Q: What does r2SCAN+rVV10 give for NbSeCl [P6₃mc, hexagonal]?
A: The calculated band gap is 1.05 eV.

Task: estimate the r²SCAN result for ThUN₂ [I4₁/amd, tetragonal].
Answer: calculated band gap 0.00 eV

Task: estimate the r2SCAN0 result for Ba₃Al₂O₅Br₂ [I4/mmm, tetragonal].
Answer: calculated band gap 5.57 eV

Task: estimate the HSE result for ordered K₂.₅Na₀.₅P [P3m1, trigonal].
Answer: calculated band gap 0.82 eV

Task: estimate the HSE result for Li₄As₂Se₃ [P2/c, monoclinic].
Answer: calculated band gap 2.31 eV

Task: estimate the r2SCANh result for Ra₂AcAsO₆ [Fm-3m, cubic].
Answer: calculated band gap 5.17 eV

Q: What does r²SCAN give for Be₂SiS₄ [I-42m, tetragonal]?
A: The calculated band gap is 3.21 eV.

Task: estimate the HSE result for Li2ReO3 [R-3c].
Answer: calculated band gap 2.54 eV

Task: estimate the r2SCAN+U+rVV10 result for WOF₃ [C2, monoclinic].
Answer: calculated band gap 1.09 eV

Q: What does r²SCAN give for Fe₂CoB [Pnma, orthorhombic]?
A: The calculated band gap is 0.00 eV.

Q: What does r²SCAN give for LaNbSiH [P4/nmm, tetragonal]?
A: The calculated band gap is 0.00 eV.

Task: estimate the HSE result for elpasolite Cs₂KCeF₆.
Answer: calculated band gap 3.66 eV

Task: estimate the HSE result for LaLuWO₆ [P2₁, monoclinic].
Answer: calculated band gap 4.24 eV

Q: What does HSE give for CuMn(TeO3)2 [P21/c]?
A: The calculated band gap is 1.73 eV.

Task: estimate the r²SCAN result for Zr₃Ni₂PtGa₃ [P-62m, hexagonal].
Answer: calculated band gap 0.00 eV

Q: What does HSE give for Ba2YAg5S6 [C2/m]?
A: The calculated band gap is 2.24 eV.

Q: What does r²SCAN give for Li₄Sn₃O₈ [C2/m, monoclinic]?
A: The calculated band gap is 3.22 eV.

Q: What does r2SCAN+U give for pyroxene NaMnGe₂O₆?
A: The calculated band gap is 1.18 eV.

Task: estimate the GGA-PBEsol result for K4(CO3)(O2) [P-1].
Answer: calculated band gap 2.30 eV

Task: estimate the HSE result for CsAgCl₂ [I4/mcm, tetragonal].
Answer: calculated band gap 3.56 eV
In the lab, CsAgCl2 (Cmcm) shows an optical gap of 4.38 eV (powder, indirect, microcrystals grown with NaCl additive (Na/Ag = 0.5), Tauc plot).

Q: What does r2SCAN+rVV10 give for Cs3KCl4 [P4/mmm]?
A: The calculated band gap is 5.01 eV.

Q: What does HSE give for stibnite Sb2S3 [Pnma]?
A: The calculated band gap is 1.84 eV.
In the lab, it shows a band gap of 1.7 eV (0 K).

Task: estimate the HSEsol result for Tl₂GeS₃ [P-1, triclinic].
Answer: calculated band gap 2.18 eV
In the lab, Tl2GeS3 (P-1) shows a band gap of 2.3 eV.

Task: estimate the r2SCAN+U result for Li₂VIO₇ [P1, triclinic].
Answer: calculated band gap 1.67 eV